First-principles data

- methylated a-SiO₂ (SiOCH model) with 2.8 Si-CH₃ and 1.4 OH per nm², reaction O-[C5H15N2Si]* + Ru(EtCp)2 → O-Ru(EtCp)* + [C5H15N2Si]EtCp (Ru(EtCp)2 = bis(ethylcyclopentadienyl)ruthenium) at a full inhibitor layer of tris(dimethylamino)(methyl)silane (bound by SiMe(NMe2)3 + H* → SiC5H15N2* + C2H7N; 0.7 per nm²), supercell area of 1.45 nm²: ωB97M-V//r2SCAN+rVV10 (remark: not checked against measurements; from a constrained structure, not a true saddle; one patch of a glass that a learned potential made; the slab may have a lower form) transition-state energy referenced to the reactants at infinite separation 3.61 eV, activation barrier relative to the adsorbed state 4.43 eV